| Crystal | Space group | Functional | Result |
|---|---|---|---|
| Rb2CN2 | #12 | DFT-r2SCAN | vibrational free energy F_vib at T = 50 K 72 meV atom⁻¹; vibrational free energy F_vib at T = 100 K 67 meV atom⁻¹; vibrational free energy F_vib at T = 200 K 48 meV atom⁻¹; vibrational free energy F_vib at T = 298 K 19 meV atom⁻¹; vibrational free energy F_vib at T = 600 K -105 meV atom⁻¹; vibrational free energy F_vib at T = 1000 K -323 meV atom⁻¹ |
| pseudo-scheelite CsReO4 | - | DFT-r2SCAN | vibrational free energy F_vib at T = 50 K 61 meV atom⁻¹; vibrational free energy F_vib at T = 100 K 54 meV atom⁻¹; vibrational free energy F_vib at T = 200 K 32 meV atom⁻¹; vibrational free energy F_vib at T = 298 K 2 meV atom⁻¹; vibrational free energy F_vib at T = 600 K -128 meV atom⁻¹; vibrational free energy F_vib at T = 1000 K -354 meV atom⁻¹ |
| Sr2MgSbAs | Cmc21 | r²SCAN+rVV10 | vibrational free energy F_vib at T = 50 K 24 meV atom⁻¹; vibrational free energy F_vib at T = 100 K 19 meV atom⁻¹; vibrational free energy F_vib at T = 200 K -4 meV atom⁻¹; vibrational free energy F_vib at T = 298 K -39 meV atom⁻¹; vibrational free energy F_vib at T = 600 K -190 meV atom⁻¹; vibrational free energy F_vib at T = 1000 K -450 meV atom⁻¹ |
| ZnSnP2O7 | #2 | DFT-r2SCAN | vibrational free energy F_vib at T = 50 K 86 meV atom⁻¹; vibrational free energy F_vib at T = 100 K 84 meV atom⁻¹; vibrational free energy F_vib at T = 200 K 73 meV atom⁻¹; vibrational free energy F_vib at T = 298 K 56 meV atom⁻¹; vibrational free energy F_vib at T = 600 K -28 meV atom⁻¹; vibrational free energy F_vib at T = 1000 K -192 meV atom⁻¹ |
| V2O3 | C2/c | r²SCAN+U | vibrational free energy F_vib at T = 50 K 72 meV atom⁻¹; vibrational free energy F_vib at T = 100 K 72 meV atom⁻¹; vibrational free energy F_vib at T = 200 K 66 meV atom⁻¹; vibrational free energy F_vib at T = 298 K 54 meV atom⁻¹; vibrational free energy F_vib at T = 600 K -19 meV atom⁻¹; vibrational free energy F_vib at T = 1000 K -170 meV atom⁻¹ |
| MnTaO4 | #12 | r²SCAN+U | vibrational free energy F_vib at T = 50 K 70 meV atom⁻¹; vibrational free energy F_vib at T = 100 K 68 meV atom⁻¹; vibrational free energy F_vib at T = 200 K 60 meV atom⁻¹; vibrational free energy F_vib at T = 298 K 44 meV atom⁻¹; vibrational free energy F_vib at T = 600 K -41 meV atom⁻¹; vibrational free energy F_vib at T = 1000 K -207 meV atom⁻¹ |
| marcasite CrSb2 | - | DFT-r2SCAN | vibrational free energy F_vib at T = 50 K 27 meV atom⁻¹; vibrational free energy F_vib at T = 100 K 22 meV atom⁻¹; vibrational free energy F_vib at T = 200 K 0.0 meV atom⁻¹; vibrational free energy F_vib at T = 298 K -33 meV atom⁻¹; vibrational free energy F_vib at T = 600 K -179 meV atom⁻¹; vibrational free energy F_vib at T = 1000 K -431 meV atom⁻¹ |
| YMn3Al4O12 | #204 | r²SCAN+U | vibrational free energy F_vib at T = 50 K 80 meV atom⁻¹; vibrational free energy F_vib at T = 100 K 79 meV atom⁻¹; vibrational free energy F_vib at T = 200 K 74 meV atom⁻¹; vibrational free energy F_vib at T = 298 K 63 meV atom⁻¹; vibrational free energy F_vib at T = 600 K -6 meV atom⁻¹; vibrational free energy F_vib at T = 1000 K -150 meV atom⁻¹ |
| CaFe4O6 | #63 | r²SCAN+U | vibrational free energy F_vib at T = 50 K 59 meV atom⁻¹; vibrational free energy F_vib at T = 100 K 57 meV atom⁻¹; vibrational free energy F_vib at T = 200 K 49 meV atom⁻¹; vibrational free energy F_vib at T = 298 K 32 meV atom⁻¹; vibrational free energy F_vib at T = 600 K -56 meV atom⁻¹; vibrational free energy F_vib at T = 1000 K -230 meV atom⁻¹ |
| Mg2Al2Se3S2 | #164 | r²SCAN+rVV10 | vibrational free energy F_vib at T = 50 K 41 meV atom⁻¹; vibrational free energy F_vib at T = 100 K 38 meV atom⁻¹; vibrational free energy F_vib at T = 200 K 23 meV atom⁻¹; vibrational free energy F_vib at T = 298 K -2 meV atom⁻¹; vibrational free energy F_vib at T = 600 K -119 meV atom⁻¹; vibrational free energy F_vib at T = 1000 K -332 meV atom⁻¹ |
| Li2O | #225 | DFT-r2SCAN | vibrational free energy F_vib at T = 50 K 83 meV atom⁻¹; vibrational free energy F_vib at T = 100 K 83 meV atom⁻¹; vibrational free energy F_vib at T = 200 K 79 meV atom⁻¹; vibrational free energy F_vib at T = 298 K 70 meV atom⁻¹; vibrational free energy F_vib at T = 600 K 9 meV atom⁻¹; vibrational free energy F_vib at T = 1000 K -125 meV atom⁻¹ |
| Mg7NiO8 | #123 | r²SCAN+U | vibrational free energy F_vib at T = 50 K 73 meV atom⁻¹; vibrational free energy F_vib at T = 100 K 72 meV atom⁻¹; vibrational free energy F_vib at T = 200 K 68 meV atom⁻¹; vibrational free energy F_vib at T = 298 K 57 meV atom⁻¹; vibrational free energy F_vib at T = 600 K -12 meV atom⁻¹; vibrational free energy F_vib at T = 1000 K -159 meV atom⁻¹ |
| LaHICl | #186 | r²SCAN+rVV10 | vibrational free energy F_vib at T = 50 K 59 meV atom⁻¹; vibrational free energy F_vib at T = 100 K 55 meV atom⁻¹; vibrational free energy F_vib at T = 200 K 36 meV atom⁻¹; vibrational free energy F_vib at T = 298 K 8 meV atom⁻¹; vibrational free energy F_vib at T = 600 K -115 meV atom⁻¹; vibrational free energy F_vib at T = 1000 K -333 meV atom⁻¹ |
| BN | #187 | r²SCAN+rVV10 | vibrational free energy F_vib at T = 50 K 156 meV atom⁻¹; vibrational free energy F_vib at T = 100 K 156 meV atom⁻¹; vibrational free energy F_vib at T = 200 K 153 meV atom⁻¹; vibrational free energy F_vib at T = 298 K 148 meV atom⁻¹; vibrational free energy F_vib at T = 600 K 110 meV atom⁻¹; vibrational free energy F_vib at T = 1000 K 19 meV atom⁻¹ |
| SrCu2Sb2 | #129 | DFT-r2SCAN | vibrational free energy F_vib at T = 50 K 19 meV atom⁻¹; vibrational free energy F_vib at T = 100 K 13 meV atom⁻¹; vibrational free energy F_vib at T = 200 K -14 meV atom⁻¹; vibrational free energy F_vib at T = 298 K -54 meV atom⁻¹; vibrational free energy F_vib at T = 600 K -218 meV atom⁻¹; vibrational free energy F_vib at T = 1000 K -496 meV atom⁻¹ |
| RbDy(SO4)2 | #52 | DFT-r2SCAN | vibrational free energy F_vib at T = 50 K 88 meV atom⁻¹; vibrational free energy F_vib at T = 100 K 86 meV atom⁻¹; vibrational free energy F_vib at T = 200 K 76 meV atom⁻¹; vibrational free energy F_vib at T = 298 K 58 meV atom⁻¹; vibrational free energy F_vib at T = 600 K -26 meV atom⁻¹; vibrational free energy F_vib at T = 1000 K -189 meV atom⁻¹ |
| VSi2 | #70 | DFT-r2SCAN | vibrational free energy F_vib at T = 50 K 58 meV atom⁻¹; vibrational free energy F_vib at T = 100 K 57 meV atom⁻¹; vibrational free energy F_vib at T = 200 K 50 meV atom⁻¹; vibrational free energy F_vib at T = 298 K 35 meV atom⁻¹; vibrational free energy F_vib at T = 600 K -49 meV atom⁻¹ |
| CsY(SeO3)Cl2 | #14 | r²SCAN+rVV10 | vibrational free energy F_vib at T = 50 K 47 meV atom⁻¹; vibrational free energy F_vib at T = 100 K 42 meV atom⁻¹; vibrational free energy F_vib at T = 200 K 22 meV atom⁻¹; vibrational free energy F_vib at T = 298 K -7 meV atom⁻¹; vibrational free energy F_vib at T = 600 K -136 meV atom⁻¹; vibrational free energy F_vib at T = 1000 K -363 meV atom⁻¹ |
| CoInCrS3 | #11 | DFT-r2SCAN | vibrational free energy F_vib at T = 50 K 36 meV atom⁻¹; vibrational free energy F_vib at T = 100 K 31 meV atom⁻¹; vibrational free energy F_vib at T = 200 K 12 meV atom⁻¹; vibrational free energy F_vib at T = 298 K -17 meV atom⁻¹; vibrational free energy F_vib at T = 600 K -148 meV atom⁻¹; vibrational free energy F_vib at T = 1000 K -381 meV atom⁻¹ |
| KAuS | #63 | r²SCAN+rVV10 | vibrational free energy F_vib at T = 50 K 25 meV atom⁻¹; vibrational free energy F_vib at T = 100 K 18 meV atom⁻¹; vibrational free energy F_vib at T = 200 K -10 meV atom⁻¹; vibrational free energy F_vib at T = 298 K -48 meV atom⁻¹; vibrational free energy F_vib at T = 600 K -210 meV atom⁻¹; vibrational free energy F_vib at T = 1000 K -483 meV atom⁻¹ |
| Y2Mo2O7 | I41/a | r²SCAN+U | vibrational free energy F_vib at T = 50 K 64 meV atom⁻¹; vibrational free energy F_vib at T = 100 K 62 meV atom⁻¹; vibrational free energy F_vib at T = 200 K 53 meV atom⁻¹; vibrational free energy F_vib at T = 298 K 36 meV atom⁻¹; vibrational free energy F_vib at T = 600 K -52 meV atom⁻¹; vibrational free energy F_vib at T = 1000 K -225 meV atom⁻¹ |
| HfTiO4 | #18 | DFT-r2SCAN | vibrational free energy F_vib at T = 50 K 69 meV atom⁻¹; vibrational free energy F_vib at T = 100 K 67 meV atom⁻¹; vibrational free energy F_vib at T = 200 K 59 meV atom⁻¹; vibrational free energy F_vib at T = 298 K 44 meV atom⁻¹; vibrational free energy F_vib at T = 600 K -38 meV atom⁻¹; vibrational free energy F_vib at T = 1000 K -202 meV atom⁻¹ |
| Ba2CuGe2O7 | P-421m | DFT-r2SCAN | vibrational free energy F_vib at T = 50 K 60 meV atom⁻¹; vibrational free energy F_vib at T = 100 K 57 meV atom⁻¹; vibrational free energy F_vib at T = 200 K 43 meV atom⁻¹; vibrational free energy F_vib at T = 298 K 21 meV atom⁻¹; vibrational free energy F_vib at T = 600 K -83 meV atom⁻¹; vibrational free energy F_vib at T = 1000 K -277 meV atom⁻¹ |
| NbNiSi | #62 | DFT-r2SCAN | vibrational free energy F_vib at T = 50 K 46 meV atom⁻¹; vibrational free energy F_vib at T = 100 K 45 meV atom⁻¹; vibrational free energy F_vib at T = 200 K 33 meV atom⁻¹; vibrational free energy F_vib at T = 298 K 12 meV atom⁻¹; vibrational free energy F_vib at T = 600 K -92 meV atom⁻¹; vibrational free energy F_vib at T = 1000 K -288 meV atom⁻¹ |